We ran r2SCAN ΔSCF on r2SCAN+rVV10 geometries on a surface C atom (bonded to 3 H, and to C of the adsorbate; 0.4 Å above the adsorbate-free surface's top heavy atom) beside reacted HCOOH (turned into C2H5O2 (with CH3 from the slab, on Si)) on amorphous SiO2 with 2.1 OSiMe3 and 2.1 OH per nm² (0.69 nm⁻² coverage) (remark: its lab check passed, but had no case like this; one small patch, and a learned potential made the glass; the surface is metastable, as it has a lower form; other products may be lower) and found that its core-level C 1s binding energy (from the vacuum level of the adsorbate-free surface, calibrated to one measured line) is 289.68 eV.